First-principles data

1. single Cd atom on freestanding pristine monolayer GaSe, where it lands, in a periodic sheet of 64 atoms: HSE06+rVV10 on r2SCAN+rVV10 geometries highest occupied molecular orbital (HOMO) energy with respect to the vacuum on the atom's side of the sheet -5.66 eV, LUMO level, with the atom-side vacuum level as zero -3.39 eV
2. one calcium atom on free-standing monolayer 1H-WSe2 with a vacancy of one tungsten and all its six selenium neighbours, where it lands, in a periodic sheet of 74 atoms: r2SCAN+rVV10 highest occupied molecular orbital (HOMO) energy with respect to the vacuum on the atom's side of the sheet -5.05 eV, LUMO level, with the atom-side vacuum level as zero -4.78 eV
3. single V atom on free-standing ML 1H-WSe2 with a pair of nearest-neighbour vacant Se columns, where it lands, in a periodic sheet of 77 atoms: HSE06+rVV10 on r2SCAN+rVV10 geometries highest occupied molecular orbital (HOMO) energy with respect to the vacuum on the atom's side of the sheet -5.27 eV, LUMO level, with the atom-side vacuum level as zero -4.20 eV
4. Nb (single atom) / free-standing pristine 1L 1T-HfSe2, where it lands, in a periodic sheet of 48 atoms: r2SCAN+rVV10 highest occupied molecular orbital (HOMO) energy with respect to the vacuum on the atom's side of the sheet -5.11 eV, LUMO level, with the atom-side vacuum level as zero -4.80 eV
5. isolated Cs atom on free-standing monolayer 1H-MoS2 with one Nb-for-Mo substitution, where it lands, in a periodic sheet of 81 atoms: HSE06+rVV10 on r2SCAN+rVV10 geometries highest occupied molecular orbital (HOMO) energy with respect to the vacuum on the atom's side of the sheet -5.15 eV, LUMO level, with the atom-side vacuum level as zero -3.01 eV
6. Ca (single atom) / free-standing pristine 1L 1T-ZrS2, where it lands, in a periodic sheet of 48 atoms: HSE06+rVV10 on r2SCAN+rVV10 geometries (remark: the spin state depends on the k-mesh) highest occupied molecular orbital (HOMO) energy with respect to the vacuum on the atom's side of the sheet -4.22 eV, LUMO level, with the atom-side vacuum level as zero -3.96 eV
7. single Y atom on freestanding InSe monolayer with one Se vacancy in the top Se layer, where it lands from above, in a periodic sheet of 63 atoms: HSE06+rVV10 on r2SCAN+rVV10 geometries highest occupied molecular orbital (HOMO) energy with respect to the vacuum on the atom's side of the sheet -4.85 eV, LUMO level, with the atom-side vacuum level as zero -3.95 eV
8. one lead atom on an unsupported 1T-phase HfS2 monolayer with one sulfur vacancy on the upper side, where it lands from above, in a periodic sheet of 47 atoms: HSE06+rVV10 on r2SCAN+rVV10 geometries (remark: the spin state depends on the k-mesh) highest occupied molecular orbital (HOMO) energy with respect to the vacuum on the atom's side of the sheet -4.89 eV, LUMO level, with the atom-side vacuum level as zero -4.61 eV
9. single Pt atom on unsupported pristine trigonal-prismatic (1H) monolayer WSe2 at 4% equibiaxial tensile strain, where it lands, in a periodic sheet of 81 atoms: HSE06+rVV10 on r2SCAN+rVV10 geometries highest occupied molecular orbital (HOMO) energy with respect to the vacuum on the atom's side of the sheet -5.49 eV, LUMO level, with the atom-side vacuum level as zero -4.11 eV
10. one scandium atom on free-standing monolayer 1H-WS2 with a vacancy of one tungsten and all its six sulfur neighbours, where it lands, in a periodic sheet of 74 atoms: HSE06+rVV10 on r2SCAN+rVV10 geometries highest occupied molecular orbital (HOMO) energy with respect to the vacuum on the atom's side of the sheet -5.96 eV, LUMO level, with the atom-side vacuum level as zero -5.11 eV
11. single Nb atom on free-standing ML 1H-WSe2 with a pair of nearest-neighbour vacant Se columns, where it lands, in a periodic sheet of 77 atoms: r2SCAN+rVV10 highest occupied molecular orbital (HOMO) energy with respect to the vacuum on the atom's side of the sheet -4.78 eV, LUMO level, with the atom-side vacuum level as zero -4.28 eV